First-principles data

With DD-PBE0 on HSE06 geometries, we obtain for the complex formed by substitutional Hf on the Zr site and substitutional Ti on the Zr site in monoclinic ZrO2 (P21/c, monoclinic) (charge -2, spin 1, about C1 symmetry, nucleus: Zr with 7 O at 1.98 to 2.32 Å, 3.93 Å from the atom with the most spin) (remark: hardly checked against measurements for such a metal; the isotropic part is numerically unsure by about 3 MHz; the isotropic part lacks core polarization) an isotropic ⁹¹Zr hyperfine coupling a of 1.46 MHz.